{"formula": "antifluorite Li2Se", "sg": "Fm-3m", "case": "substitutional As impurity at the Se site (As_Se), 1 out of 16", "xc": "BLYP", "net spin magnetic moment per cell [μ_B]": 1, "maximum site-projected spin moment [μ_B]": 0.475}
{"formula": "BiSb3O4Br4", "case": "substitutional Sn impurity at the Sb site (Sn_Sb) (site 2 of 2) in a sheet, 1 out of 6", "xc": "DFT (r2SCAN)", "net spin magnetic moment per cell [μ_B]": 1, "maximum site-projected spin moment [μ_B]": 0.165}
{"formula": "Hg2Zn3S2Se3", "sg": "Cm", "case": "substitutional Ga impurity at the Hg site (Ga_Hg) (next to 3 S and 1 Se), 1 out of 6", "xc": "revPBE", "remark": "doubtful: the moment doesn't fit the electron count, so bands are partly filled on this k-mesh", "net spin magnetic moment per cell [μ_B]": 0.546, "maximum site-projected spin moment [μ_B]": 0.033}
{"formula": "W3MoS8", "sg": "P-6m2", "case": "substitutional In impurity at the W site (In_W) (site 2 of 2), 1 out of 12", "xc": "DFT (LDA)", "remark": "doubtful", "net spin magnetic moment per cell [μ_B]": 0.000, "maximum site-projected spin moment [μ_B]": 0.000}
{"formula": "SiO2", "sg": "P1", "case": "substitutional Al impurity at the Si site (Al_Si) (site 1 of 4), 1 out of 8", "xc": "DFT-PBEsol", "net spin magnetic moment per cell [μ_B]": 1, "maximum site-projected spin moment [μ_B]": 0.229}
{"formula": "InAlS3", "sg": "R-3", "case": "substitutional Sn impurity at the Al site (Sn_Al), 1 out of 6", "xc": "DFT-PBEsol", "remark": "doubtful", "net spin magnetic moment per cell [μ_B]": 0.376, "maximum site-projected spin moment [μ_B]": 0.079}
{"formula": "Mg3Zn2O5", "sg": "R-3m", "case": "neutral Zn vacancy (V_Zn), supercell of 40 atoms", "xc": "DFT (LDA)", "net spin magnetic moment per cell [μ_B]": 1.913, "maximum site-projected spin moment [μ_B]": 0.202}
{"formula": "rutile TiO2", "sg": "P42/mnm", "case": "neutral Ti vacancy, 24-atom cell", "xc": "PW91", "net spin magnetic moment per cell [μ_B]": 4, "maximum site-projected spin moment [μ_B]": 0.903}
{"formula": "Mg5ZnO6", "sg": "Cmmm", "case": "neutral Mg vacancy (V_Mg) (site 3 of 3), supercell of 24 atoms", "xc": "DFT (LDA)", "net spin magnetic moment per cell [μ_B]": 0.000, "maximum site-projected spin moment [μ_B]": 0.000}
{"formula": "CdCl2", "case": "substitutional Se impurity at the Cl site (Se_Cl) in a sheet, 1 out of 24", "xc": "DFT-PBEsol", "net spin magnetic moment per cell [μ_B]": 1, "maximum site-projected spin moment [μ_B]": 0.464}
{"formula": "Al2PAs", "sg": "P3m1", "case": "Ge substituting for Al (site 3 of 6), 1 in 24", "xc": "SCAN", "remark": "doubtful: the moment doesn't fit the electron count, so bands are partly filled on this k-mesh", "net spin magnetic moment per cell [μ_B]": 0.556, "maximum site-projected spin moment [μ_B]": 0.072}
{"formula": "Sr3Fe2O5Br2", "sg": "I4/mmm", "case": "substitutional Ni impurity at the Fe site (Ni_Fe), 1 out of 4", "xc": "hybrid DFT (HSE06)", "remark": "not the ground state", "net spin magnetic moment per cell [μ_B]": 14, "maximum site-projected spin moment [μ_B]": 3.811}